{"compound": "Mg₂ZnCdS₃Se", "space_group": "P4/mmm, no. 123", "method": "PBEsol", "enthalpy of formation [eV per atom]": -0.91}
{"compound": "Hf4Zr2CN5", "space_group": "C2/m", "method": "PBEsol", "electronic DOS in a window of about ±0.4 eV centered on the Fermi energy [states/eV per atom]": 0.290}
{"compound": "Ca₂IrSn₈", "space_group": "P4/mmm, no. 123", "system": "yttrium substituting for calcium, 1 in every 8 substituted", "method": "LDA", "electronic DOS in a window of about ±0.4 eV centered on the Fermi energy [states/eV per atom]": 0.404}
{"compound": "La₃NTeSe", "space_group": "P2₁/m, no. 11", "system": "(010) face, slab thickness = 8.4 Å", "method": "r²SCAN+SOC", "electronic DOS in a window of about ±0.2 eV centered on the Fermi energy [states/eV per atom]": 0.714}
{"compound": "Cs₂HgClBr₃", "space_group": "Immm, no. 71", "method": "PBEsol", "hole eff. mass (directional harmonic avg.) [m_e]": 0.564, "shear modulus (VRH average) [GPa]": 5.30, "Young's modulus E in the Hill approximation [GPa]": 14.29, "Poisson's ratio ν_H in the Hill approximation": 0.349, "polycrystalline longitudinal sound velocity [km s⁻¹]": 2.201}
{"compound": "Lu2S2Te", "space_group": "Immm", "method": "HSE06", "calculated electronic band gap [eV]": 2.53}
{"compound": "SrZnCl₄", "space_group": "I4₁/a, no. 88", "system": "(001) face, slab thickness = 7.1 Å", "method": "SG4", "VBM depth below vacuum [eV]": 7.44}
{"compound": "LaBiTe", "space_group": "Pnma, no. 62", "system": "(100) face, slab thickness = 8.0 Å", "method": "r²SCAN", "calculated electronic band gap [eV]": 0.00}